Calculated properties

LiCl(100) with a Pt$_6$Si$_5$(001) overlayer by r2SCAN+rVV10 => shortest distance across 2.45 Å, interface dipole 1.37 eV
largely disordered Cr$_3$Ca/a-HfO$_2$ interface by r2SCAN (remark: a learned potential made the glass) => work function of the parted electrode 2.971 eV, unrelaxed work of separation 4.213 J/m²
Rh(100) with a MgO(100) overlayer by r2SCAN+rVV10 (remark: this method missed its lab check) => electronic permittivity of the film along the normal 3.02
Y$_3$GaO$_6$(110) with a RuAl(110) overlayer by r2SCAN+rVV10 (remark: this method failed a lab check: work of separation) => work of separation 1.32 J/m²
Si$_3$Ge(112) [diamond structure (110)] with a NiAl(110) overlayer by r2SCAN+rVV10 (remark: this method failed a lab check: work of separation) => work of separation 2.53 J/m²
Na(110) on top of TaN(001) (rock salt type) by r2SCAN+rVV10 => contact angle 0 degrees, spacing 2.36 Å
AlInP$_2$(112) [zincblende (110)] grown on ZnSnAs$_2$(110), lattice match 3 by HSE06 (remark: not checked against measurements) => valence offset (film less substrate) -0.83 eV, conduction offset (film less substrate) 0.70 eV
CdTe(001) with a Ta$_2$Si overlayer by r2SCAN with HSE06 band edges (remark: this method failed its lab check) => electron barrier 0.38 eV, hole barrier 0.86 eV
the interface of Mo(110) on 4H-SiC(0001) by r2SCAN (remark: the cell has a built-in field; an idealized interface; this method failed its lab check on Si and Ge) => electron barrier 1.65 eV, hole barrier 0.95 eV
Rh(001) on Sr-ended SrHfO3(010) (orthorhombic perovskite structure) by r2SCAN+rVV10 (remark: this method failed a lab check: a work of adhesion's change between two substrates) => work of separation 1.34 J/m², work of adhesion (at most twice the metal's surface energy) 1.34 J/m², contact angle 124 degrees
CdGeAs$_2$(110) with a MgSiAs$_2$(110) overlayer by r2SCAN+rVV10 => work of separation 0.98 J/m², shortest distance across 2.34 Å, interface dipole -0.12 eV
InGaAs$_2$(001) [zincblende (100)] grown on cubic CdS(100), lattice match 2 by r2SCAN+rVV10 with HSE06 band edges (remark: not checked against measurements) => valence offset (film less substrate) 1.19 eV, conduction offset (film less substrate) -0.36 eV
a-Si$_{0.6}$Be$_{0.4}$O$_{1.6}$/4H-SiC heterojunction by r2SCAN with hybrid band edges (remark: a learned potential made the glass; this method failed a lab check: barrier for electrons) => electron barrier 2.49 eV
junction between AlSb and Hg$_{0.3125}$Zn$_{0.6875}$Se$_{0.125}$Te$_{0.875}$ (substrate: InAs(110)) by HSE06 with spin–orbit coupling (remark: this method failed a lab check: barrier for electrons) => electron barrier from the first layer into the second -0.559 eV
PrPt$_2$(100)/SrMnO$_3$(100) by r2SCAN+rVV10 with HSE06 band edges (remark: this method failed a lab check: a barrier's change between two metals on one substrate; 4f levels left out) => electron barrier 0.01 eV, hole barrier 1.94 eV
Ni3Si on CdTe(001) by r2SCAN => interface energy 1.23 J/m²
CuAl$_2$(110) with a Nb(110) overlayer by r2SCAN+rVV10 => work of separation 3.57 J/m², shortest distance across 2.67 Å, contact potential 0.25 eV
PrH$_2$(110)/SnO(001) by r2SCAN+rVV10 with HSE06 band edges (remark: this method failed a lab check: a barrier's change between two metals on one substrate; 4f levels left out) => electron barrier -0.34 eV, hole barrier 0.58 eV
GaN(0001) with a Ti$_4$P$_3$ overlayer by r2SCAN with HSE06 band edges (remark: this method failed its lab check) => electron barrier 0.35 eV, hole barrier 2.80 eV
HfS2 on MoS2 by HSE06 with r2SCAN's spin-orbit shift => calculated lower sheet's gap 2.074 eV, calculated upper sheet's gap 2.007 eV
ZnO(0001) with a MnSi overlayer by r2SCAN => interface energy 1.89 J/m²
TiS$_3$(001) grown on NiFe$_2$O$_4$(100) [spinel (110)] by r2SCAN+rVV10 with HSE06 band edges => valence offset (film less substrate) 0.55 eV, conduction offset (film less substrate) -0.88 eV
Zn0.8125Mg0.1875Te/Hg0.0625Cd0.9375Se on Hg0.0625Cd0.9375Se(110) by HSE06 with spin–orbit coupling => electron barrier from the first layer into the second -1.419 eV, hole barrier from the first layer into the second 0.599 eV, calculated first layer's gap 2.083 eV, calculated second layer's gap 1.263 eV
Ge/ZnS0.5Te0.5 on Ge(110) by HSE06 with spin–orbit coupling (remark: this method failed a lab check: barrier for electrons) => electron barrier from the first layer into the second 0.433 eV